Computed values

According to r²SCAN ΔSCF on r²SCAN+rVV10 geometries, an Al atom (in AlClHO; bonded to O and Cl, and to 2 O of the surface) of the adsorbed product of the step O-AlMeCl* + H2O → O-AlCl(OH)* + CH4 (earlier: AlMe2Cl monomer binds at O-H and loses Me as CH4) on hydroxylated m-HfO2(-111) with terminal and bridging OH coverages of 2.3 and 2.3 nm⁻² (adsorbed at an areal density of 0.76/nm²) (remark: not checked against measurements; the product may have lower forms) has an Al 2p3/2 BE shift from the vapor-phase Me2AlCl value for Al with bonds to 2 C and Cl of -0.86 eV, an initial-state component of the Al 2p3/2 core-level binding energy shift, referenced to Al bonded to 2 C and Cl in isolated gas-phase AlMe2Cl of 0.20 eV and a screening contribution to the Al 2p3/2 CLS relative to gas-phase DMACl (Al bonded to 2 C and Cl) of -1.06 eV. According to ωB97X-D3(BJ), the protonolysis reaction MoOCl4(g) + PH3(g) → MoO(PH2)Cl3(g) + HCl(g) has a Mo-P bond length in the first product (bond formed by the reaction) of 2.48 Å, a Mayer bond order of the new Mo-P bond in the first product of 1.02, a Hirshfeld charge q(Mo) in the first product of 0.73 e, a r_H–Cl (new bond in product 2) of 1.28 Å and a Mayer bond order of the new H-Cl bond in the second product of 0.99. At the LC-ωPBE-D3(BJ)/SMD//B3LYP-D4 level, OH⁻ attack on a Si(OH)2F-OSiH3 cluster representing SiO2 with Si–O bond rupture in aqueous medium (6 additional explicit water molecules, 1 M etchant, associative mechanism) (remark: this method missed its lab check) shows a ΔG(separated reactants → reactant complex) at 25 °C of -30.5 kJ/mol, a ΔG_TS1 relative to the sum of the isolated reactants (Si–O bond making, T = 25 °C) of 16.1 kJ/mol, a ΔG of the first intermediate (adduct) vs. separated reactants at 25 °C of 13.2 kJ/mol, a G_rel of intermediate 2 (adduct, 25 °C, reference: reactants at infinite separation) of 26.9 kJ/mol, a Gibbs free energy of the third intermediate (adduct) relative to the separated reactants at 25 °C of -27.6 kJ/mol and a free energy of the Si–O bond-breaking transition state TS4 relative to the isolated reactants at 25 °C of 11.7 kJ/mol. At the HSE06 hybrid DFT level, interstitial O near the interface of monoclinic HfO2(001) on amorphous SiO2 (0.3 Å into the monoclinic HfO2 from interface 2, bonded to 2 Si at charge +2, bonded to 2 Si at charge -2) (remark: one site in one model; the defect moves or rebonds away from this site) shows a total spin magnetic moment (q = -2) of 0.00 Bohr magnetons, an O–Si bond length, the shortest bond of the O atom, in charge state -2 of 1.584 Å and an intrinsic atomic orbital (IAO) partial charge of O in charge state -2 of -0.92 e. According to ωB97X-D3(BJ), gaseous Mn(CF3)(CO)5⁺ (doublet, cation of: pentacarbonyl(trifluoromethyl)manganese) has a minimum stockholder (Hirshfeld) spin population summed over C and O of one carbonyl ligand of 0.00 and a max. Hirshfeld spin population per carbonyl ligand of 0.03. At the PBEsol on HSE06 geometries level, a pair made of S incorporated on the N sublattice and a H interstitial in cubic BN (charge +1, spin 1/2, about Cs symmetry, nucleus: B with 4 N at 1.53 to 1.59 Å, 2.21 Å from the atom with the most spin, mean of 2 alike) (remark: this charge is never the stable one) shows a ¹¹B Fermi contact term A_iso of 13.8 MHz, a ¹¹B anisotropic hyperfine constant b (A∥ = a + 2b) of 0.93 MHz, a boron-11 quadrupole coupling constant (QCC) of -0.45 MHz and a net unpaired spin inside the atomic Voronoi polyhedron of 0.021 electrons. At the r²SCAN on HSE06 geometries level, a pair made of Sr incorporated on the Hf sublattice and a H interstitial in ordered Hf0.5Zr0.5O2 in No. 7 (polar orthorhombic phase, Hf and Zr in alternate (001) planes, charge 0, spin 1/2, about C1 symmetry, nucleus: H with 1 O at 0.97 Å, 1 Zr at 2.42 Å, 1 Hf at 2.43 Å and 1 Sr at 2.81 Å, part of the defect, 3.95 Å from the atom with the most spin) (remark: this charge is never the stable one) shows an isotropic component of the ¹H hyperfine tensor of -0.08 MHz, an electron–nuclear dipolar coupling A_dip of ¹H (A∥ = A_iso + 2A_dip) of 0.89 MHz and a net unpaired spin inside the atomic Voronoi polyhedron of 0.000 electrons. At the r2SCAN meta-GGA level, an O atom (bonded to 1 In and 3 Zn at 1.96 to 2.13 Å) in a-InZnO (In:Zn = 1:3) (quenched structure 7, no defects) (remark: such values missed their lab check; a learned potential made the glass) shows a ¹⁷O C_Q of 3.34 MHz and an asymmetry parameter of the nuclear quadrupole interaction of 0.86. At the ωB97M-V/SMD//B3LYP-D4 with 12 explicit outer waters level, the ionization equilibrium [Ru(C2H4NO2)(H2O)4]⁺ ⇌ H⁺ + [Ru(C2H4NO2)(OH)(H2O)3] in aqueous media (ligand, in any protonation state: glycinate) (remark: this method missed its lab check; the method's mean absolute error on like measurements is 1.6 log units) shows a pKa value at 25 °C of 9.9 and a standard reaction free energy ΔG° at 25 °C of 56.6 kJ/mol. According to harmonic transition-state theory on rev-vdW-DF2, splitting of Ir(C2H4)2* into co-products Ir(C2H4)* and C2H4* on the (100) face of iridium (remark: this method missed its lab check on barriers) has a log10 kb (s⁻¹ per site, unit coverages) at 300 °C of 8.8. At the transition-state theory on RPBE//r²SCAN+rVV10 level, the ligand transfer F* + SnCl4 → Cl* + SnFCl3, which hands Cl to a top Si atom (originally bonded to 3 O and 1 F) on amorphous SiO2 with 4.1 F/nm² (A = 1.45 nm² per surface cell) (remark: r2SCAN+rVV10 missed its lab check on barriers; one patch of a glass that a learned potential made; the surface is metastable, as it has a lower form) shows a log10 of the rate of passing over the activation barrier in s⁻¹ per available site, gas reactant at 1 Torr, 150 °C of -25.1, a log10 of the rate of passing over the activation barrier in s⁻¹ per available site, gas reactant at 1 Torr, 250 °C of -20.2 and a log10 of the rate of passing over the activation barrier in s⁻¹ per available site, gas reactant at 1 Torr, 350 °C of -16.9. At the harmonic transition-state theory on rev-vdW-DF2 level, the reaction RuCp2* → Ru(Cp)* + (Cp)* on Ru(0001) precovered with 3.8 CO per nm² (lateral cell area: 1.59 nm²) (remark: this method missed its lab check on clean surfaces' barriers; any barrier to entering the layer is left out; the saddle is mainly another motion than the bond's breaking; may be too fast, as any rise to the separated fragments isn't counted) shows a common logarithm of the reaction probability per surface collision from the gas phase at 300 °C, layer blocking not included of -2.3. At the r²SCAN ΔSCF level, an In atom (neighbours O at 2.06, 2.08, 2.16, 2.22 and 2.27 Å; nearest metal Zn at 2.98 Å) in amorphous In-Ga-Zn-O (In:Ga:Zn = 1:1:4) (quenched structure 6, no defects) (remark: not checked against measurements; a learned potential made the glass) shows an In 3d core-level binding energy shift relative to the In average in the defect-free film of -0.08 eV. According to r2SCAN meta-GGA, a Ga atom (neighbours O at 1.79, 1.84 and 1.84 Å; nearest metal Ga at 3.01 Å; 2.02 Å from the defect) with the most spin in its sphere at an O vacancy holding one H (charge 0; as H on metal; the missing O was bonded to 1 In, 1 Ga and 2 Zn; nearest metals Ga at 2.0 Å, In at 2.1 Å, Zn at 2.1 Å, Ga at 2.9 Å and Zn at 3.3 Å) in amorphous InGaZnO4 (cooled at 3 K/ps) (remark: a learned potential made the glass; this form is never the stable one in HSE06) has a s-projected atomic spin population (PAW sphere) of 0.065 electrons, a p component of the local spin magnetization in the PAW sphere of 0.089 electrons and a d-orbital spin population in the atom's PAW sphere of 0.010 electrons. According to rev-vdW-DF2, MoF adsorbed on Si-terminated Mo3Si(110) precovered with 14.8 Si per nm² (1.35 nm² cell) (remark: the surface itself rearranges; the layer has a lower arrangement that the search missed) has a d_min(Mo–Si), adsorbate Mo to surface Si of 2.41 Å, a d_min(Mo_ads-Mo_surf) of 3.31 Å and an adsorbate Mo–F bond length of 1.90 Å. According to harmonic transition-state theory on optB88-vdW//rev-vdW-DF2, Ni–N bond cleavage in adsorbed NiN, leaving Ni* and N*, on NiAl(100) with Al termination (remark: the same calculation in rev-vdW-DF2 missed its lab check on barriers) has a log10(kf/s⁻¹) at 200 °C of 10.7, a log10(kf/s⁻¹) at 300 °C of 11.0, a log10(kf/s⁻¹) at 400 °C of 11.3 and a log10 kb (s⁻¹ per site, unit coverages) at 300 °C of 2.3. At the PBEsol on HSE06 geometries level, interstitial Be in diamond cubic Si in Fd-3m (charge +1, spin 1/2, about D3d symmetry, nucleus: Si with 1 Be at 2.30 Å and 4 Si at 2.35 to 2.43 Å, 2.3 Å from the atom with the most spin, mean of 6 alike) (remark: the isotropic part lacks core polarization) shows an isotropic hyperfine constant a(²⁹Si) of 3.90 MHz and a ²⁹Si anisotropic HFCC A_aniso (A∥ = A_iso + 2A_aniso) of -1.12 MHz. According to r2SCAN meta-GGA, S incorporated on the O sublattice in α-quartz GeO2 in No. 152 (total spin moment of 0 μB in the +2 charge state and 1 μB in the +1 charge state, with a metastable structure in the +2 charge state) (remark: the same atoms are lower as another defect; one vibration describes it poorly; such values missed their lab check) has an effective phonon energy at charge +2, +2/+1 configuration coordinate of 31 meV, a Huang–Rhys factor in charge state +1, starting from the geometry of charge state +2 of 180 and an effective phonon energy at charge +1, +2/+1 configuration coordinate of 15 meV. According to ωB97M-V//r²SCAN+rVV10, the reaction C2H5* + H* → C2H6(g) (recombinative desorption) at two top atoms that face each other across a trough (In-C2H5 and Sb-H) on otherwise clean InSb(110) (1.80 nm² cell) (remark: not checked against measurements) has a ΔE to the non-interacting products (reaction energy) of -1.00 eV, an E_rxn, adsorbed final state, no desorption of -1.31 eV and a desorption energy of the gaseous product of 0.31 eV. According to r2SCAN meta-GGA, a pair made of Zn incorporated on the Ga sublattice and Zn incorporated on the Ga sublattice in gallium nitride (GaN) (most favourable atomic arrangement for each defect charge) (remark: not checked against measurements) has a charge-state transition level (-1/0) referenced to the VBM of 0.29 eV, a pressure coefficient of the (0/-1) transition level relative to the valence band maximum of 3 meV/GPa and a pressure coefficient of the energy separation from the (0/-1) level up to the CBM of 33 meV/GPa. At the r²SCAN molecular dynamics level, the recoil ejection of Mo from the surface of molybdenum (100) (clean starting surface, added nitrogen coverage 1.3 nm⁻²) (0 K, 0.79 nm² cell, one trajectory: Mo kicked outward along the normal with 6.792 eV, 9 Mo-Mo and 1 Mo-N bonds to the surface, 0.60 Å below the topmost atom) shows a vertical rise Δz of Mo at 169.25 fs of 3.52 Å and a vertical rise Δz of Mo at 222.58 fs of 4.01 Å. According to harmonic transition-state theory on r²SCAN+rVV10//rev-vdW-DF2, the reaction Sc(MeCp)3* → Sc(MeCp)2* + (MeCp)* on Al/Sc-terminated Al3Sc(111) precovered with 2.5 CH3CH(CH2)CH3 per nm² (lateral cell area: 2.03 nm²) (remark: the same calculation in rev-vdW-DF2 missed its lab check on clean surfaces' barriers; the barrier may be too high, as the path starts above the reactants' lowest state; only an estimate, as no saddle converged; may be too fast, as any rise to the separated fragments isn't counted) has a log10(kf/s⁻¹) at 200 °C of -2.0, a log10(kf/s⁻¹) at 300 °C of 0.6 and a log10(kf/s⁻¹) at 400 °C of 2.3. According to r2SCAN meta-GGA, tungsten carbide (WC) in No. 187 (WC structure type, triaxial (hydrostatic) tensile loading) (remark: past the first instability in r2SCAN) has a dilatation (V − V0)/V0 at mean linear strain εm = 12% of 40.4 %, a dilatation (V − V0)/V0 at mean linear strain εm = 14% of 48.1 %, a dilatation (V − V0)/V0 at mean linear strain εm = 16% of 56.0 %, a dilatation (V − V0)/V0 at mean linear strain εm = 18% of 64.1 % and a dilatation (V − V0)/V0 at mean linear strain εm = 20% of 72.6 %. At the r²SCAN ΔSCF on r²SCAN+rVV10 geometries level, a Cl atom (bonded to Hf) of intact adsorbed HfCl4 on clean (1-102) face of Al2O3 in the alpha phase (adsorbed at an areal density of 0.82/nm²) (remark: not checked against measurements) shows a Cl 2p3/2 XPS chemical shift referenced to the Cl atom bonded to Hf in the free HfCl4 molecule of -2.67 eV, an initial-state contribution to the Cl 2p3/2 core-level shift relative to Cl bonded to Hf in gas-phase HfCl4 of -1.70 eV and a core-hole screening part of the Cl 2p3/2 CLS relative to Cl bonded to Hf in an isolated HfCl4 molecule of -0.97 eV.